{"formula": "MgO", "sg": "Fm-3m", "case": "recoiling Mg atom, bonded to 6 O, 184-atom cell at 0 K, kicked about 3° off [100], 3° from pointing at a bonded neighbour, on a line that passes 0.1 Å from the O atom 2.1 Å ahead, one trajectory after a recoil of 117 eV", "xc": "r2SCAN molecular dynamics", "number of Mg lattice sites left unoccupied": 1, "number of O lattice sites left unoccupied": 0.00, "total number of atoms left in interstitial, off-lattice or antisite positions": 1, "N_repl (same-species replacements)": 1, "final PKA distance d_final from its starting site [Å]": 4.0}